scandium ruthenium tin silicide (Sc₃Ru₃Sn₂Si) (space group P6̄2m, No. 189) by r2SCAN meta-GGA → imaginary part of the dielectric constant due to interband transitions at 0.5 eV 3.4, imaginary part of the dielectric constant due to interband transitions at 0.75 eV 8.7, imaginary part of the dielectric constant due to interband transitions at 1 eV 24, imaginary part of the dielectric constant due to interband transitions at 1.25 eV 24, imaginary part of the dielectric constant due to interband transitions at 1.5 eV 27, imaginary part of the dielectric constant due to interband transitions at 2 eV 17